With r2SCAN, we obtain for monoclinic CsRb2Au3SbAs (Cm) (remark: doubtful: it includes the strain energy of another functional's geometry) an enthalpy of mixing ΔH_mix from the R-3m end members CsRb2Au3Sb2 and CsRb2Au3As2 of 1.775 meV/atom. With r2SCAN, we obtain for monoclinic ordered CsRb2Au3Sb1.5As0.5 (Pm) (remark: doubtful: it includes the strain energy of another functional's geometry) an enthalpy of mixing ΔH_mix from the R-3m end members CsRb2Au3Sb2 and CsRb2Au3As2 of 2.153 meV/atom.